| Crystal | Space group | measured | Method | Shear modulus μ [GPa] | Young's modulus E [GPa] | Poisson's ratio (μ) | Density [g/cm3] | Bulk modulus (K) [GPa] | Universal anisotropy index A^U |
|---|---|---|---|---|---|---|---|---|---|
| Rb$_{2}$SeCl$_{6}$ | No. 225 | density 3.07 g/cm³ (cubic I1_1) | r2SCAN+rVV10 | 10.7 | 27.0 | 0.26 | 3.15 | 19.0 | 0.42 |
| Sc$_{2}$AlSi$_{2}$ | No. 71 | - | r²SCAN | 71.5 | 175 | 0.23 | 3.29 | 106 | 0.24 |